Relaxed structures from a DFT study of Bi on Rh's site at the 1/2⟨110⟩ edge dislocation in Rh (Fm-3m)

They can include metastable forms and reference structures, such as a clean host or a free molecule. Learned potentials proposed many of the starting structures, and made any amorphous part.

The defect in the dipole's cell (BiRh743), relaxed in PBEsol with the first 504 atoms held:
744
Lattice="41.6992 0 0 0.0692 26.1953 2.3156 0 0 9.2623" pbc="T T T"
Rh 36.153 1.019 0.745
Rh 14 1.176 0.719
Rh 38.925 1.153 0.724
Rh 0.006 1.285 0.7
Rh 11.214 1.309 0.691
Rh 2.791 1.379 0.671
Rh 5.601 1.407 0.656
Rh 8.422 1.389 0.664
Rh 22.491 7.32 0.716
Rh 25.157 7.276 0.715
Rh 27.825 7.275 0.715
Rh 30.493 7.317 0.715
Rh 19.832 7.403 0.717
Rh 33.156 7.396 0.716
Rh 17.188 7.516 0.725
Rh 35.806 7.503 0.72
Rh 38.43 7.634 0.739
Rh 27.861 0.737 0.801
Rh 30.628 0.792 0.788
Rh 33.389 0.894 0.767
Rh 14.578 7.658 0.751
Rh 12.017 7.824 0.811
Rh 41.007 7.792 0.788
Rh 1.848 7.905 0.868
Rh 4.384 7.889 0.949
Rh 9.481 7.899 0.9
Rh 6.939 7.875 0.963
Rh 7.033 3.547 1.344
Rh 12.718 3.399 1.441
Rh 1.308 3.503 1.411
Rh 9.903 3.521 1.391
Rh 4.162 3.551 1.354
Rh 23.738 2.932 1.529
Rh 26.478 2.904 1.532
Rh 29.216 2.93 1.529
Rh 20.998 3.008 1.517
Rh 31.953 3.004 1.519
Rh 18.252 3.119 1.499
Rh 34.696 3.109 1.502
Rh 37.447 3.234 1.481
Rh 15.493 3.253 1.474
Rh 40.213 3.371 1.452
Rh 29.138 9.481 1.477
Rh 31.776 9.541 1.483
Rh 34.407 9.638 1.492
Rh 37.022 9.764 1.509
Rh 13.395 9.936 1.548
Rh 39.62 9.91 1.537
Rh 34.248 16.243 1.51
Rh 36.844 16.389 1.54
Rh 0.509 10.043 1.577
Rh 3.093 10.103 1.615
Rh 5.663 10.103 1.632
Rh 8.229 10.099 1.623
Rh 10.809 10.058 1.59
Rh 39.457 16.518 1.558
Rh 0.388 16.619 1.567
Rh 3.026 16.684 1.574
Rh 5.665 16.708 1.577
Rh 8.304 16.691 1.575
Rh 5.607 5.671 1.94
Rh 2.731 5.662 2.002
Rh 8.459 5.662 1.965
Rh 11.401 5.601 2.108
Rh 16.992 5.339 2.244
Rh 35.967 5.327 2.25
Rh 14.24 5.472 2.208
Rh 38.702 5.452 2.223
Rh 41.498 5.583 2.156
Rh 30.432 11.698 2.241
Rh 7.062 25.436 2.25
Rh 22.426 5.138 2.272
Rh 25.132 5.09 2.277
Rh 27.836 5.09 2.277
Rh 30.541 5.136 2.273
Rh 19.714 5.225 2.262
Rh 33.25 5.219 2.264
Rh 33.052 11.78 2.257
Rh 35.662 11.901 2.276
Rh 38.263 12.043 2.299
Rh 12.157 12.201 2.336
Rh 40.862 12.181 2.328
Rh 32.866 18.359 2.256
Rh 35.438 18.519 2.309
Rh 38.056 18.652 2.33
Rh 1.667 18.846 2.336
Rh 40.704 18.763 2.335
Rh 4.334 18.893 2.336
Rh 7.002 18.897 2.336
Rh 9.669 18.858 2.336
Rh 34.92 25 2.33
Rh 37.693 25.135 2.309
Rh 12.598 25.284 2.283
Rh 40.458 25.262 2.287
Rh 1.52 25.368 2.266
Rh 4.286 25.429 2.251
Rh 9.834 25.385 2.261
Rh 1.765 12.274 2.36
Rh 4.365 12.309 2.383
Rh 6.959 12.308 2.386
Rh 9.555 12.281 2.368
Rh 32.139 24.871 2.355
Rh 15.391 1.105 3.046
Rh 37.538 1.086 3.05
Rh 12.607 1.247 3.021
Rh 40.314 1.221 3.028
Rh 1.398 1.339 3
Rh 4.191 1.401 2.976
Rh 7.014 1.404 2.972
Rh 9.82 1.358 2.991
Rh 23.824 7.293 3.031
Rh 26.491 7.27 3.03
Rh 29.16 7.291 3.031
Rh 21.16 7.357 3.032
Rh 31.826 7.352 3.031
Rh 34.484 7.447 3.033
Rh 18.507 7.456 3.035
Rh 15.878 7.583 3.05
Rh 37.122 7.566 3.042
Rh 31.704 13.924 3.019
Rh 34.305 14.039 3.05
Rh 29.246 0.758 3.112
Rh 32.009 0.839 3.093
Rh 34.77 0.955 3.071
Rh 13.291 7.742 3.093
Rh 39.725 7.71 3.074
Rh 0.58 7.864 3.14
Rh 36.904 14.182 3.078
Rh 39.507 14.319 3.099
Rh 0.423 14.427 3.116
Rh 10.9 14.44 3.12
Rh 3.044 14.491 3.131
Rh 5.663 14.512 3.139
Rh 8.281 14.496 3.134
Rh 36.52 20.767 3.131
Rh 39.245 20.887 3.111
Rh 0.26 20.987 3.099
Rh 2.967 21.057 3.092
Rh 5.671 21.086 3.089
Rh 8.376 21.067 3.091
Rh 3.115 7.908 3.229
Rh 10.748 7.88 3.169
Rh 33.753 20.635 3.176
Rh 5.66 7.875 3.282
Rh 8.213 7.888 3.255
Rh 2.727 3.541 3.696
Rh 5.598 3.55 3.658
Rh 8.47 3.543 3.677
Rh 11.318 3.47 3.736
Rh 25.108 2.911 3.847
Rh 27.847 2.91 3.847
Rh 22.369 2.965 3.84
Rh 30.584 2.962 3.841
Rh 19.627 3.06 3.824
Rh 33.324 3.054 3.827
Rh 16.875 3.184 3.803
Rh 36.07 3.17 3.808
Rh 14.108 3.325 3.774
Rh 38.828 3.302 3.783
Rh 41.604 3.441 3.75
Rh 27.818 9.467 3.79
Rh 30.457 9.506 3.795
Rh 33.093 9.586 3.803
Rh 35.717 9.698 3.815
Rh 38.323 9.835 3.837
Rh 14.689 9.859 3.846
Rh 32.954 16.171 3.806
Rh 35.545 16.317 3.842
Rh 1.567 23.199 3.843
Rh 9.782 23.215 3.841
Rh 4.304 23.256 3.836
Rh 7.043 23.263 3.835
Rh 12.102 10.006 3.884
Rh 40.914 9.983 3.872
Rh 1.802 10.084 3.913
Rh 4.38 10.106 3.942
Rh 6.945 10.101 3.946
Rh 9.517 10.087 3.924
Rh 38.149 16.457 3.866
Rh 40.77 16.573 3.879
Rh 1.706 16.656 3.886
Rh 4.346 16.701 3.892
Rh 6.985 16.704 3.892
Rh 9.623 16.667 3.887
Rh 32.239 22.713 3.938
Rh 35.018 22.852 3.903
Rh 37.778 22.985 3.877
Rh 40.526 23.104 3.858
Rh 9.921 5.642 4.338
Rh 4.181 5.672 4.271
Rh 7.027 5.668 4.258
Rh 1.252 5.631 4.398
Rh 15.623 5.404 4.545
Rh 12.839 5.542 4.488
Rh 40.089 5.519 4.515
Rh 23.779 5.109 4.591
Rh 26.484 5.084 4.593
Rh 29.188 5.107 4.591
Rh 21.071 5.178 4.583
Rh 31.895 5.173 4.585
Rh 18.355 5.279 4.57
Rh 34.607 5.27 4.573
Rh 37.33 5.388 4.554
Rh 31.743 11.733 4.564
Rh 34.359 11.836 4.581
Rh 36.964 11.971 4.602
Rh 39.562 12.115 4.629
Rh 34.145 18.441 4.602
Rh 36.742 18.589 4.638
Rh 39.378 18.711 4.65
Rh 36.308 25.068 4.635
Rh 39.076 25.2 4.614
Rh 0.14 25.319 4.592
Rh 11.216 25.34 4.587
Rh 2.901 25.405 4.573
Rh 5.673 25.44 4.565
Rh 8.449 25.417 4.569
Rh 0.464 12.235 4.659
Rh 10.856 12.248 4.668
Rh 3.066 12.298 4.689
Rh 5.662 12.311 4.703
Rh 8.256 12.3 4.695
Rh 0.334 18.808 4.651
Rh 3 18.874 4.652
Rh 5.669 18.9 4.652
Rh 8.336 18.883 4.652
Rh 30.748 24.82 4.686
Rh 33.53 24.933 4.658
Rh 0.006 1.285 5.331
Rh 11.214 1.309 5.322
Rh 2.791 1.379 5.302
Rh 5.601 1.407 5.287
Rh 8.422 1.389 5.295
Rh 22.491 7.32 5.347
Rh 25.157 7.276 5.346
Rh 27.825 7.275 5.346
Rh 30.493 7.317 5.347
Rh 19.832 7.403 5.348
Rh 33.156 7.396 5.347
Rh 27.861 0.737 5.432
Rh 30.628 0.792 5.419
Rh 33.389 0.894 5.398
Rh 36.153 1.019 5.376
Rh 14 1.176 5.35
Rh 38.925 1.153 5.355
Rh 17.188 7.516 5.356
Rh 35.806 7.503 5.351
Rh 38.43 7.634 5.37
Rh 14.578 7.658 5.382
Rh 12.017 7.824 5.443
Rh 41.007 7.792 5.419
Rh 33.005 13.975 5.351
Rh 35.604 14.11 5.38
Rh 38.204 14.253 5.405
Rh 40.813 14.378 5.423
Rh 1.733 14.465 5.44
Rh 9.59 14.474 5.443
Rh 37.885 20.829 5.435
Rh 40.603 20.94 5.42
Rh 1.614 21.026 5.41
Rh 9.729 21.04 5.409
Rh 4.32 21.077 5.406
Rh 7.023 21.083 5.405
Rh 1.848 7.905 5.5
Rh 9.481 7.899 5.531
Rh 4.354 14.506 5.452
Rh 6.972 14.509 5.454
Rh 32.336 20.574 5.542
Rh 35.145 20.702 5.464
Rh 4.384 7.889 5.58
Rh 6.939 7.875 5.594
Rh 1.308 3.503 6.042
Rh 7.033 3.547 5.975
Rh 9.903 3.521 6.022
Rh 4.162 3.551 5.985
Rh 20.998 3.008 6.148
Rh 18.252 3.119 6.13
Rh 34.696 3.109 6.133
Rh 37.447 3.234 6.112
Rh 15.493 3.252 6.105
Rh 12.718 3.399 6.072
Rh 40.213 3.371 6.083
Rh 29.138 9.481 6.108
Rh 31.776 9.541 6.114
Rh 34.407 9.638 6.123
Rh 37.022 9.764 6.14
Rh 34.248 16.243 6.141
Rh 5.673 23.266 6.15
Rh 23.738 2.932 6.16
Rh 26.478 2.904 6.163
Rh 29.216 2.93 6.161
Rh 31.953 3.004 6.15
Rh 13.395 9.936 6.179
Rh 39.62 9.91 6.169
Rh 0.509 10.043 6.208
Rh 3.093 10.103 6.246
Rh 10.809 10.058 6.221
Rh 36.844 16.389 6.171
Rh 39.457 16.518 6.189
Rh 0.388 16.619 6.198
Rh 3.026 16.684 6.205
Rh 5.665 16.708 6.208
Rh 8.304 16.691 6.206
Rh 33.633 22.782 6.235
Rh 36.4 22.92 6.205
Rh 39.153 23.047 6.183
Rh 0.198 23.155 6.166
Rh 2.935 23.233 6.154
Rh 8.413 23.245 6.153
Rh 11.152 23.174 6.163
Rh 5.663 10.103 6.263
Rh 8.229 10.099 6.254
Rh 2.731 5.662 6.633
Rh 5.607 5.671 6.571
Rh 8.459 5.662 6.597
Rh 11.401 5.601 6.739
Rh 14.24 5.472 6.839
Rh 41.498 5.583 6.787
Rh 22.426 5.138 6.903
Rh 25.132 5.09 6.908
Rh 27.836 5.09 6.908
Rh 30.541 5.136 6.904
Rh 19.714 5.225 6.893
Rh 33.25 5.219 6.895
Rh 16.992 5.339 6.875
Rh 35.967 5.327 6.881
Rh 38.702 5.452 6.854
Rh 30.432 11.698 6.872
Rh 33.052 11.78 6.888
Rh 35.662 11.901 6.907
Rh 38.263 12.043 6.93
Rh 32.866 18.359 6.887
Rh 35.438 18.519 6.94
Rh 37.693 25.135 6.94
Rh 12.598 25.284 6.914
Rh 40.458 25.262 6.919
Rh 1.52 25.368 6.897
Rh 4.286 25.429 6.883
Rh 7.062 25.436 6.881
Rh 9.834 25.385 6.892
Rh 12.157 12.201 6.967
Rh 40.862 12.181 6.959
Rh 1.765 12.274 6.991
Rh 4.365 12.309 7.014
Rh 6.959 12.308 7.017
Rh 9.555 12.281 6.999
Rh 38.056 18.652 6.961
Rh 1.667 18.846 6.967
Rh 40.704 18.763 6.967
Rh 4.334 18.893 6.967
Rh 7.002 18.897 6.967
Rh 9.669 18.858 6.967
Rh 32.139 24.871 6.986
Rh 34.92 25 6.961
Rh 1.398 1.339 7.631
Rh 4.191 1.401 7.607
Rh 7.014 1.404 7.603
Rh 9.82 1.358 7.622
Rh 31.704 13.924 7.65
Rh 29.246 0.758 7.742
Rh 32.009 0.839 7.724
Rh 34.77 0.955 7.702
Rh 15.391 1.105 7.677
Rh 37.538 1.086 7.681
Rh 12.607 1.247 7.652
Rh 40.314 1.221 7.659
Rh 23.824 7.293 7.662
Rh 26.491 7.27 7.661
Rh 29.16 7.291 7.662
Rh 21.16 7.357 7.663
Rh 31.826 7.352 7.662
Rh 34.484 7.447 7.663
Rh 18.507 7.456 7.666
Rh 15.878 7.583 7.681
Rh 37.122 7.566 7.673
Rh 13.291 7.742 7.723
Rh 39.725 7.71 7.705
Rh 34.305 14.039 7.682
Rh 36.904 14.182 7.709
Rh 39.507 14.319 7.73
Rh 0.423 14.427 7.747
Rh 39.245 20.887 7.742
Rh 0.26 20.987 7.73
Rh 2.967 21.057 7.723
Rh 5.671 21.086 7.721
Rh 8.376 21.067 7.722
Rh 0.58 7.864 7.771
Rh 10.748 7.88 7.8
Rh 10.9 14.44 7.751
Rh 3.044 14.491 7.762
Rh 5.663 14.512 7.77
Rh 8.281 14.496 7.765
Rh 33.753 20.635 7.808
Rh 36.52 20.767 7.763
Rh 3.115 7.909 7.86
Rh 5.66 7.875 7.913
Rh 8.213 7.888 7.885
Rh 2.727 3.541 8.327
Rh 5.598 3.55 8.288
Rh 8.47 3.543 8.308
Rh 16.874 3.183 8.434
Rh 36.07 3.17 8.439
Rh 14.108 3.325 8.405
Rh 38.828 3.302 8.414
Rh 41.604 3.441 8.381
Rh 11.318 3.469 8.366
Rh 27.818 9.467 8.421
Rh 30.457 9.506 8.426
Rh 33.093 9.586 8.434
Rh 35.717 9.698 8.446
Rh 32.954 16.171 8.437
Rh 25.108 2.911 8.478
Rh 27.847 2.91 8.478
Rh 22.369 2.965 8.471
Rh 30.584 2.962 8.472
Rh 19.627 3.06 8.455
Rh 33.324 3.054 8.457
Rh 38.323 9.835 8.468
Rh 14.689 9.859 8.477
Rh 12.102 10.006 8.515
Rh 40.914 9.983 8.503
Rh 1.802 10.084 8.544
Rh 35.545 16.317 8.473
Rh 38.149 16.457 8.497
Rh 40.77 16.573 8.51
Rh 1.706 16.656 8.517
Rh 4.346 16.701 8.523
Rh 6.985 16.704 8.523
Rh 9.623 16.667 8.518
Rh 35.018 22.852 8.534
Rh 37.778 22.985 8.508
Rh 40.526 23.104 8.489
Rh 1.567 23.199 8.474
Rh 9.782 23.215 8.472
Rh 4.304 23.256 8.467
Rh 7.043 23.263 8.466
Rh 4.38 10.106 8.573
Rh 6.945 10.101 8.577
Rh 9.517 10.087 8.555
Rh 32.239 22.713 8.569
Rh 4.181 5.672 8.902
Rh 7.027 5.668 8.889
Rh 1.251 5.631 9.029
Rh 9.921 5.642 8.969
Rh 12.839 5.542 9.119
Rh 40.089 5.519 9.145
Rh 23.779 5.109 9.221
Rh 26.484 5.084 9.224
Rh 29.188 5.107 9.222
Rh 21.071 5.178 9.214
Rh 31.895 5.173 9.216
Rh 18.355 5.279 9.201
Rh 34.607 5.27 9.204
Rh 15.623 5.404 9.176
Rh 37.33 5.388 9.185
Rh 31.743 11.733 9.195
Rh 34.359 11.836 9.212
Rh 36.964 11.971 9.233
Rh 34.145 18.441 9.233
Rh 39.076 25.2 9.245
Rh 0.14 25.319 9.223
Rh 11.216 25.34 9.218
Rh 2.901 25.405 9.204
Rh 5.673 25.44 9.196
Rh 8.449 25.417 9.2
Rh 39.562 12.115 9.259
Rh 0.464 12.235 9.29
Rh 10.856 12.248 9.299
Rh 3.066 12.298 9.32
Rh 5.662 12.311 9.334
Rh 8.256 12.3 9.326
Rh 36.742 18.589 9.269
Rh 39.378 18.711 9.28
Rh 0.334 18.808 9.282
Rh 3 18.874 9.282
Rh 5.669 18.9 9.283
Rh 8.336 18.883 9.282
Rh 30.748 24.82 9.317
Rh 33.53 24.933 9.288
Rh 36.308 25.068 9.266
Rh 33.005 13.975 9.982
Rh 35.604 14.11 10.011
Rh 38.204 14.253 10.035
Rh 1.614 21.026 10.041
Rh 9.729 21.04 10.04
Rh 4.32 21.078 10.036
Rh 7.023 21.083 10.036
Rh 40.813 14.378 10.054
Rh 1.733 14.465 10.071
Rh 4.354 14.506 10.083
Rh 6.972 14.509 10.085
Rh 9.59 14.474 10.074
Rh 35.145 20.702 10.095
Rh 37.885 20.829 10.066
Rh 40.603 20.94 10.051
Rh 32.336 20.574 10.173
Rh 36.4 22.92 10.836
Rh 39.153 23.047 10.813
Rh 0.198 23.155 10.796
Rh 2.935 23.233 10.785
Rh 8.413 23.245 10.784
Rh 11.152 23.174 10.794
Rh 5.673 23.266 10.781
Rh 33.633 22.782 10.866
Rh 16.777 1.037 0.744
Rh 25.089 0.744 0.801
Rh 22.316 0.801 0.786
Rh 19.547 0.904 0.765
Rh 23.938 16.07 1.429
Rh 29.081 16.063 1.432
Rh 21.224 9.544 1.485
Rh 23.861 9.481 1.478
Rh 26.499 9.461 1.474
Rh 18.596 9.645 1.497
Rh 15.986 9.781 1.516
Rh 21.353 16.073 1.504
Rh 31.662 16.114 1.469
Rh 18.77 16.246 1.511
Rh 16.173 16.403 1.537
Rh 13.563 16.533 1.557
Rh 10.938 16.633 1.567
Rh 25.244 18.294 2.094
Rh 27.798 18.282 2.097
Rh 22.577 11.696 2.243
Rh 25.196 11.661 2.23
Rh 27.813 11.661 2.23
Rh 22.709 18.261 2.211
Rh 30.332 18.26 2.17
Rh 19.957 11.778 2.26
Rh 17.349 11.912 2.279
Rh 14.752 12.062 2.304
Rh 20.111 18.362 2.317
Rh 17.565 18.532 2.31
Rh 14.959 18.669 2.332
Rh 12.322 18.78 2.335
Rh 18.141 25.019 2.332
Rh 15.365 25.156 2.307
Rh 23.732 24.801 2.385
Rh 26.55 24.772 2.398
Rh 29.357 24.786 2.383
Rh 20.935 24.883 2.356
Rh 21.311 13.908 3.033
Rh 23.913 13.871 2.993
Rh 26.508 13.857 2.979
Rh 29.103 13.868 2.99
Rh 26.477 0.734 3.118
Rh 20.932 0.847 3.09
Rh 23.7 0.765 3.11
Rh 18.165 0.966 3.07
Rh 18.71 14.043 3.052
Rh 16.113 14.195 3.078
Rh 13.512 14.336 3.101
Rh 16.516 20.786 3.14
Rh 13.792 20.907 3.113
Rh 11.081 21.004 3.098
Rh 19.284 20.657 3.199
Rh 30.873 20.53 3.305
Rh 22.215 20.554 3.322
Rh 25.128 20.512 3.411
Rh 27.961 20.499 3.412
Rh 25.231 16.066 3.736
Rh 27.796 16.063 3.737
Rh 22.542 9.507 3.797
Rh 25.18 9.466 3.791
Rh 19.908 9.589 3.806
Rh 17.289 9.71 3.82
Rh 22.655 16.077 3.776
Rh 30.371 16.079 3.764
Rh 20.063 16.168 3.816
Rh 17.47 16.322 3.84
Rh 14.871 16.471 3.865
Rh 12.253 16.588 3.879
Rh 20.82 22.726 3.936
Rh 18.027 22.872 3.913
Rh 15.269 23.006 3.879
Rh 12.521 23.125 3.856
Rh 23.681 22.646 3.993
Rh 26.551 22.628 4.025
Rh 29.411 22.626 3.993
Rh 23.984 18.283 4.431
Rh 26.526 18.296 4.395
Rh 29.067 18.264 4.442
Rh 26.504 11.656 4.543
Rh 29.123 11.674 4.55
Rh 21.423 18.308 4.511
Rh 31.599 18.293 4.531
Rh 21.267 11.735 4.565
Rh 23.887 11.673 4.55
Rh 18.651 11.841 4.584
Rh 16.049 11.984 4.606
Rh 13.455 12.136 4.635
Rh 18.849 18.445 4.595
Rh 16.269 18.602 4.637
Rh 13.647 18.728 4.648
Rh 16.751 25.088 4.636
Rh 13.979 25.223 4.611
Rh 10.996 18.823 4.651
Rh 22.328 24.83 4.686
Rh 25.136 24.777 4.708
Rh 27.957 24.77 4.708
Rh 19.538 24.944 4.658
Rh 22.613 13.888 5.325
Rh 25.213 13.861 5.296
Rh 27.806 13.858 5.297
Rh 30.404 13.888 5.318
Rh 25.089 0.745 5.431
Rh 22.316 0.8 5.418
Rh 19.549 0.903 5.396
Rh 16.779 1.035 5.373
Rh 20.007 13.975 5.355
Rh 17.408 14.116 5.378
Rh 14.812 14.268 5.406
Rh 12.206 14.394 5.426
Rh 15.154 20.848 5.439
Rh 12.437 20.958 5.42
Rh 17.902 20.718 5.477
Rh 20.752 20.597 5.56
Rh 23.697 20.534 5.68
Rh 26.542 20.503 5.737
Rh 29.402 20.504 5.693
Rh 26.516 16.065 6.049
Rh 21.224 9.544 6.116
Rh 23.861 9.48 6.108
Rh 26.499 9.462 6.105
Rh 18.595 9.643 6.127
Rh 15.987 9.781 6.147
Rh 21.362 16.12 6.102
Rh 23.951 16.063 6.066
Rh 29.083 16.064 6.063
Rh 31.663 16.114 6.1
Rh 18.763 16.236 6.14
Rh 16.173 16.4 6.17
Rh 13.564 16.533 6.188
Rh 10.938 16.633 6.198
Rh 19.431 22.791 6.24
Rh 16.65 22.936 6.208
Rh 13.895 23.067 6.182
Rh 25.116 22.637 6.329
Rh 27.981 22.622 6.332
Rh 22.242 22.692 6.269
Rh 30.834 22.656 6.278
Rh 22.725 18.294 6.707
Rh 25.249 18.29 6.718
Rh 27.802 18.286 6.722
Rh 30.334 18.261 6.801
Rh 20.139 18.354 6.813
Rh 22.576 11.693 6.873
Rh 25.195 11.662 6.861
Rh 27.813 11.659 6.86
Rh 19.958 11.774 6.889
Rh 17.349 11.911 6.91
Rh 14.752 12.061 6.936
Rh 17.582 18.525 6.932
Rh 15.366 25.155 6.938
Rh 14.964 18.668 6.957
Rh 12.324 18.78 6.965
Rh 23.731 24.8 7.015
Rh 26.547 24.77 7.025
Rh 29.357 24.786 7.014
Rh 20.932 24.885 6.986
Rh 18.145 25.013 6.96
Rh 23.92 13.853 7.62
Rh 26.512 13.854 7.609
Rh 29.104 13.867 7.621
Rh 20.932 0.847 7.723
Rh 23.701 0.766 7.742
Rh 18.163 0.968 7.701
Rh 21.31 13.919 7.65
Rh 18.7 14.016 7.676
Rh 16.109 14.193 7.709
Rh 13.511 14.335 7.732
Rh 13.795 20.906 7.743
Rh 11.082 21.004 7.729
Rh 26.48 0.738 7.75
Rh 19.294 20.647 7.813
Rh 16.524 20.781 7.771
Rh 30.876 20.53 7.935
Rh 22.302 20.633 7.914
Rh 25.125 20.515 8.04
Rh 27.963 20.5 8.043
Rh 22.541 9.507 8.428
Rh 25.18 9.465 8.421
Rh 19.908 9.589 8.437
Rh 22.668 16.04 8.38
Rh 20.045 16.115 8.429
Rh 25.237 16.059 8.365
Rh 27.801 16.059 8.367
Rh 30.372 16.08 8.395
Rh 17.288 9.707 8.451
Rh 17.467 16.32 8.469
Rh 14.868 16.468 8.495
Rh 12.251 16.588 8.51
Rh 18.039 22.866 8.537
Rh 15.272 23.004 8.509
Rh 12.522 23.124 8.488
Rh 29.413 22.626 8.624
Rh 20.83 22.731 8.573
Rh 23.719 22.671 8.645
Rh 26.549 22.63 8.654
Rh 26.536 18.292 9.027
Rh 24.015 18.276 9.055
Rh 29.066 18.265 9.072
Bi 21.422 18.399 9.143
Rh 21.266 11.735 9.197
Rh 23.887 11.67 9.183
Rh 26.505 11.656 9.176
Rh 29.123 11.674 9.181
Rh 18.65 11.835 9.217
Rh 16.049 11.985 9.238
Rh 31.599 18.293 9.163
Rh 18.815 18.438 9.246
Rh 13.981 25.222 9.241
Rh 13.454 12.136 9.267
Rh 16.258 18.603 9.266
Rh 13.649 18.727 9.279
Rh 10.997 18.823 9.282
Rh 22.33 24.834 9.317
Rh 25.147 24.789 9.343
Rh 27.957 24.771 9.338
Rh 19.538 24.948 9.288
Rh 16.753 25.085 9.264
Rh 25.212 13.86 9.929
Rh 27.805 13.859 9.929
Rh 30.404 13.888 9.949
Rh 22.613 13.882 9.953
Rh 20.008 13.967 9.985
Rh 17.411 14.118 10.011
Rh 14.814 14.269 10.038
Rh 12.206 14.393 10.057
Rh 17.893 20.725 10.11
Rh 15.151 20.849 10.07
Rh 12.436 20.958 10.051
Rh 20.708 20.679 10.248
Rh 23.707 20.535 10.343
Rh 29.403 20.504 10.324
Rh 26.542 20.501 10.366
Rh 26.512 16.067 10.679
Rh 16.644 22.94 10.839
Rh 13.895 23.068 10.814
Rh 22.267 22.684 10.917
Rh 30.835 22.656 10.909
Rh 19.397 22.822 10.877
Rh 25.13 22.641 10.97
Rh 27.98 22.622 10.961
